First-principles data

PBEsol predicts that Gd:ZrO₂ in the antipolar Pbca phase, 12.5 cation% Gd, with compensating V_O on 3.12% of O sites (unstressed, disorder represented by a single Zr₂₈Gd₄O₆₂ quasirandom cell) (remark: not checked against measurements; 4f levels left out) has a calculated energy band gap (counting any defect levels) of 3.63 eV. HSE06 on r2SCAN+rVV10 geometries gives La-doped monoclinic ZrO₂ (P21/c) with La on 12.5% of cation sites and charge-compensating vacancies on 3.12% of O sites (0% biaxial strain relative to the polar phase's (001) plane, lowest-energy orientation for this phase, one Zr₂₈La₄O₆₂ SQS cell) (remark: not checked against measurements) a calculated energy band gap (counting any defect levels) of 5.13 eV.